Calculated properties

Compound; Space group; Method; Result
BaLa(BO3)2; R-3; DFT-r2SCAN; "principal component of the electric field gradient at the oxygen site 2.42 ×10²¹ V/m²; O quadrupolar asymmetry parameter η_Q 0.80; magnitude of C_Q(O) 1.50 MHz; highest O NQR frequency 0.411 MHz"
CaGeSeO6; P-31c; DFT-r2SCAN; "principal component of the electric field gradient at the calcium site -2.38 ×10²¹ V/m²; Ca quadrupolar asymmetry parameter η_Q 0.00; magnitude of C_Q(Ca) 2.35 MHz; highest Ca NQR frequency 0.504 MHz; principal component of the electric field gradient at the germanium site 2.07 ×10²¹ V/m²; Ge quadrupolar asymmetry parameter η_Q 0.00"
Ba6As2PN; P2_1/c; r2SCAN+rVV10; "principal component of the electric field gradient at the nitrogen site 1.03 ×10²¹ V/m²; N quadrupolar asymmetry parameter η_Q 0.33; magnitude of C_Q(N) 0.509 MHz; highest N NQR frequency 0.424 MHz"
Ga2SbS4; P4/nnc; DFT-r2SCAN; "principal component of the electric field gradient at the antimony site -39.9 ×10²¹ V/m²; Sb quadrupolar asymmetry parameter η_Q 0.00; magnitude of C_Q(Sb) 523 MHz; highest Sb NQR frequency 157 MHz; principal component of the electric field gradient at the sulfur site -6.39 ×10²¹ V/m²; S quadrupolar asymmetry parameter η_Q 0.31"
CaIn2Se4; Cccm; r2SCAN+rVV10; "principal component of the electric field gradient at the calcium site -1.12 ×10²¹ V/m²; Ca quadrupolar asymmetry parameter η_Q 0.38; magnitude of C_Q(Ca) 1.11 MHz; highest Ca NQR frequency 0.234 MHz; principal component of the electric field gradient at the indium site -8.17 ×10²¹ V/m²; In quadrupolar asymmetry parameter η_Q 0.73"
HfWGa; Pmmn; DFT-r2SCAN; "principal component of the electric field gradient at the gallium site 4.42 ×10²¹ V/m²; Ga quadrupolar asymmetry parameter η_Q 0.74; magnitude of C_Q(Ga) 18.3 MHz; highest Ga NQR frequency 9.94 MHz"
Ca2NiGa3; P6_3/mmc; DFT-r2SCAN; "principal component of the electric field gradient at the calcium site 1.51 ×10²¹ V/m²; Ca quadrupolar asymmetry parameter η_Q 0.00; magnitude of C_Q(Ca) 1.49 MHz; highest Ca NQR frequency 0.320 MHz; principal component of the electric field gradient at the nickel site 1.71 ×10²¹ V/m²; Ni quadrupolar asymmetry parameter η_Q 0.00"
RbSrInBr6; P-31c; r2SCAN+rVV10; "principal component of the electric field gradient at the rubidium site -0.099 ×10²¹ V/m²; Rb quadrupolar asymmetry parameter η_Q 0.00; magnitude of C_Q(Rb) 0.321 MHz; highest Rb NQR frequency 0.160 MHz; principal component of the electric field gradient at the strontium site 2.35 ×10²¹ V/m²; Sr quadrupolar asymmetry parameter η_Q 0.00"
C10H18Cl4CuN4; P-1; r2SCAN+rVV10; "principal component of the electric field gradient at the copper site -14.7 ×10²¹ V/m²; Cu quadrupolar asymmetry parameter η_Q 0.25; magnitude of C_Q(Cu) 78.3 MHz; highest Cu NQR frequency 39.6 MHz"
CsRb3Cl4; Pm-3m; r2SCAN+rVV10; "principal component of the electric field gradient at the cesium site 0.00 ×10²¹ V/m²; principal component of the electric field gradient at the rubidium site 0.00 ×10²¹ V/m²"
ZnGa12Al6; R-3; DFT-r2SCAN; "principal component of the electric field gradient at the zinc site -1.83 ×10²¹ V/m²; Zn quadrupolar asymmetry parameter η_Q 0.00; magnitude of C_Q(Zn) 5.39 MHz; highest Zn NQR frequency 1.62 MHz; principal component of the electric field gradient at the aluminum site 0.92 ×10²¹ V/m²; Al quadrupolar asymmetry parameter η_Q 0.86"
Sr3AuIn3Ge2; P-62m; DFT-r2SCAN; "principal component of the electric field gradient at the strontium site -1.52 ×10²¹ V/m²; Sr quadrupolar asymmetry parameter η_Q 0.93; magnitude of C_Q(Sr) 11.2 MHz; highest Sr NQR frequency 1.73 MHz; principal component of the electric field gradient at the indium site -7.19 ×10²¹ V/m²; In quadrupolar asymmetry parameter η_Q 0.02"
Ba5BiP2; I4/mcm; r2SCAN+rVV10; "principal component of the electric field gradient at the bismuth site -2.02 ×10²¹ V/m²; Bi quadrupolar asymmetry parameter η_Q 0.00; magnitude of C_Q(Bi) 20.6 MHz; highest Bi NQR frequency 3.43 MHz; principal component of the electric field gradient at the phosphorus site -1.02 ×10²¹ V/m²; P quadrupolar asymmetry parameter η_Q 0.94"
vacancy-ordered double perovskite Rb2ZrCl6; Fm-3m; r2SCAN+rVV10; "principal component of the electric field gradient at the rubidium site 0.00 ×10²¹ V/m²; principal component of the electric field gradient at the zirconium site 0.00 ×10²¹ V/m²; principal component of the electric field gradient at the chlorine site 3.80 ×10²¹ V/m²; Cl quadrupolar asymmetry parameter η_Q 0.00; magnitude of C_Q(Cl) 7.51 MHz; highest Cl NQR frequency 3.76 MHz"
NaSc(CN2)2; Pbcn; DFT-r2SCAN; "principal component of the electric field gradient at the sodium site 0.59 ×10²¹ V/m²; Na quadrupolar asymmetry parameter η_Q 0.87; magnitude of C_Q(Na) 1.48 MHz; highest Na NQR frequency 0.828 MHz; principal component of the electric field gradient at the scandium site 0.68 ×10²¹ V/m²; Sc quadrupolar asymmetry parameter η_Q 0.85"
CaMnZnH6; P63/mmc; DFT-r2SCAN; "principal component of the electric field gradient at the hydrogen site 0.81 ×10²¹ V/m²; H quadrupolar asymmetry parameter η_Q 0.41; magnitude of C_Q(H) 0.056 MHz; highest H NQR frequency 0.048 MHz"
MnSc2TiO6; P21/c; r2SCAN+U; "principal component of the electric field gradient at the manganese site 7.33 ×10²¹ V/m²; Mn quadrupolar asymmetry parameter η_Q 0.63; magnitude of C_Q(Mn) 58.5 MHz; highest Mn NQR frequency 16.5 MHz; principal component of the electric field gradient at the scandium site 5.10 ×10²¹ V/m²; Sc quadrupolar asymmetry parameter η_Q 0.94"
VCr2Ir3; Cmmm; DFT-r2SCAN; "principal component of the electric field gradient at the vanadium site -0.81 ×10²¹ V/m²; V quadrupolar asymmetry parameter η_Q 0.97; magnitude of C_Q(V) 1.02 MHz; highest V NQR frequency 0.197 MHz; principal component of the electric field gradient at the chromium site 0.80 ×10²¹ V/m²; Cr quadrupolar asymmetry parameter η_Q 0.63"
AgSbSe2; C2/c; DFT-r2SCAN; "principal component of the electric field gradient at the silver site -1.86 ×10²¹ V/m²; Ag quadrupolar asymmetry parameter η_Q 0.99; principal component of the electric field gradient at the antimony site -15.4 ×10²¹ V/m²; Sb quadrupolar asymmetry parameter η_Q 0.67; magnitude of C_Q(Sb) 202 MHz; highest Sb NQR frequency 56.4 MHz"
Ca2AlWO6; P2_1/c; r2SCAN+U; "principal component of the electric field gradient at the calcium site -2.34 ×10²¹ V/m²; Ca quadrupolar asymmetry parameter η_Q 0.50; magnitude of C_Q(Ca) 2.31 MHz; highest Ca NQR frequency 0.481 MHz; principal component of the electric field gradient at the aluminum site 1.63 ×10²¹ V/m²; Al quadrupolar asymmetry parameter η_Q 0.19"
Na4TiO4; P-1; DFT-r2SCAN; "principal component of the electric field gradient at the titanium site -2.80 ×10²¹ V/m²; Ti quadrupolar asymmetry parameter η_Q 0.22; magnitude of C_Q(Ti) 16.7 MHz; highest Ti NQR frequency 3.56 MHz"
AgMgScF6; P-31c; DFT-r2SCAN; "principal component of the electric field gradient at the scandium site 2.33 ×10²¹ V/m²; Sc quadrupolar asymmetry parameter η_Q 0.00; magnitude of C_Q(Sc) 12.4 MHz; highest Sc NQR frequency 2.66 MHz; principal component of the electric field gradient at the fluorine site -3.33 ×10²¹ V/m²; F quadrupolar asymmetry parameter η_Q 0.19"
Ni4RuAl5; P4/mmm; DFT-r2SCAN; "principal component of the electric field gradient at the ruthenium site 5.57 ×10²¹ V/m²; Ru quadrupolar asymmetry parameter η_Q 0.00; magnitude of C_Q(Ru) 61.9 MHz; highest Ru NQR frequency 18.6 MHz"
LaAg2Ga; Amm2; DFT-r2SCAN; "principal component of the electric field gradient at the gallium site -2.90 ×10²¹ V/m²; Ga quadrupolar asymmetry parameter η_Q 0.34; magnitude of C_Q(Ga) 12.0 MHz; highest Ga NQR frequency 6.11 MHz"
BaCu2Sb2; C2/m; DFT-r2SCAN; "principal component of the electric field gradient at the barium site -0.66 ×10²¹ V/m²; Ba quadrupolar asymmetry parameter η_Q 0.67; magnitude of C_Q(Ba) 3.74 MHz; highest Ba NQR frequency 2.01 MHz; principal component of the electric field gradient at the copper site 1.71 ×10²¹ V/m²; Cu quadrupolar asymmetry parameter η_Q 0.09"
CaLaRu2Ge2; P4mm; DFT-r2SCAN; "principal component of the electric field gradient at the calcium site -0.84 ×10²¹ V/m²; Ca quadrupolar asymmetry parameter η_Q 0.00; magnitude of C_Q(Ca) 0.827 MHz; highest Ca NQR frequency 0.177 MHz; principal component of the electric field gradient at the lanthanum site -4.18 ×10²¹ V/m²; La quadrupolar asymmetry parameter η_Q 0.00"
Mg2CuSi; Amm2; DFT-r2SCAN; "principal component of the electric field gradient at the copper site 3.98 ×10²¹ V/m²; Cu quadrupolar asymmetry parameter η_Q 0.43; magnitude of C_Q(Cu) 21.2 MHz; highest Cu NQR frequency 10.9 MHz; principal component of the electric field gradient at the silicon site 4.94 ×10²¹ V/m²; Si quadrupolar asymmetry parameter η_Q 0.61"
MgZr2Au3; P4/mmm; DFT-r2SCAN; "principal component of the electric field gradient at the magnesium site 0.34 ×10²¹ V/m²; Mg quadrupolar asymmetry parameter η_Q 0.00; magnitude of C_Q(Mg) 1.61 MHz; highest Mg NQR frequency 0.484 MHz; principal component of the electric field gradient at the zirconium site 1.84 ×10²¹ V/m²; Zr quadrupolar asymmetry parameter η_Q 0.00"
KPbSnBr6; P-31c; r2SCAN+rVV10; "principal component of the electric field gradient at the tin site -0.148 ×10²¹ V/m²; Sn quadrupolar asymmetry parameter η_Q 0.00; principal component of the electric field gradient at the bromine site 21.5 ×10²¹ V/m²; Br quadrupolar asymmetry parameter η_Q 0.85; magnitude of C_Q(Br) 161 MHz; highest Br NQR frequency 89.6 MHz"
LaAl2C2; P-3m1; DFT-r2SCAN; "principal component of the electric field gradient at the lanthanum site -20.0 ×10²¹ V/m²; La quadrupolar asymmetry parameter η_Q 0.00; magnitude of C_Q(La) 99.6 MHz; highest La NQR frequency 21.3 MHz; principal component of the electric field gradient at the aluminum site 0.72 ×10²¹ V/m²; Al quadrupolar asymmetry parameter η_Q 0.00"
stannite-type CuZn2InSe4; -; DFT-r2SCAN; "principal component of the electric field gradient at the selenium site 10.8 ×10²¹ V/m²; Se quadrupolar asymmetry parameter η_Q 0.79"
AgBiCr2O8; P-3m1; DFT-r2SCAN; "principal component of the electric field gradient at the chromium site -0.43 ×10²¹ V/m²; Cr quadrupolar asymmetry parameter η_Q 0.00; magnitude of C_Q(Cr) 1.56 MHz; highest Cr NQR frequency 0.778 MHz"